Calculated properties

r²SCAN+rVV10 gives the SnPb4Se5(100) surface (space group C2/m, #12) (12.4 Å film) a surface energy γ of 0.52 J m-2.
optPBE-vdW gives Ir5InAl4 (space group P4/mmm) (remark: doubtful: it includes the strain energy of another functional's geometry) an enthalpy of formation of -0.77 eV per atom.
r2SCAN meta-GGA predicts that Al substituting for Pb (Al_Pb) (site 2 of 3) in TiPb3O5 (space group P2_1, #4) (1 in 12) has a cell spin magnetic moment of 1 Bohr magnetons.
DFT (PBEsol) gives the Ni5ZrB2(100) surface (space group Immm, #71) (6.7 Å film) a workfunction of 4.54 eV.
r²SCAN+rVV10 gives a neutral interstitial O atom (O_i) in PtFeHf4 (space group P4/mcc, #124) (24-atom cell) an electronic density of states near the Fermi level (within about 0.4 eV) of 0.869 states/eV per atom.
HSE06 hybrid DFT predicts that Co substituting for Ni (Co_Ni) (5-fold site) in ZnNi3La2Si4 (space group C222, #21) (1 in 9) (remark: doubtful: it includes the strain energy of another functional's geometry) has a substitution energy of 0.88 eV.
PBEsol+DMFT gives the CrNaK2H6(110) surface (space group Fm-3m, #225) (11.4 Å film) a theoretical bandgap energy of 2.63 eV.
DFT (PBEsol) predicts that Bi5Y6Te (space group C2/m, #12) has a bulk modulus B of 61 GPa.
HSE06 hybrid DFT predicts that the Ga6Co5(001) surface (space group Immm, #71) (12.0 Å film) (remark: doubtful: it includes the strain energy of another functional's geometry) has a surface energy γ of 1.68 J m-2.
DFT (PBEsol) predicts that the CdTlSbBr6(11-20) surface (space group P312, #149) (3.6 Å film) has an electron affinity (EA) of 4.23 eV.
r2SCAN meta-GGA gives the GaIn4NAs4(100) surface (space group I-4, #82) (13.6 Å film) a VBM depth below vacuum of 5.16 eV.
r2SCAN meta-GGA predicts that an atomically thin sheet of 4H-AgI (1 layer) has an average electron effective mass of 0.37 m0.